First-principles data

Q: What does r2SCAN give for Rh<sub>2</sub>LaGe<sub>2</sub> (I4/mmm) (remark: doubtful: it includes the strain energy of another functional's geometry)?
A: The ΔH<sub>f</sub> is -0.97 eV per atom.

Q: What does PBEsol give for Mn3PtN (R-3m) (at 8 GPa)?
A: The relative volume variation is -5.554 %.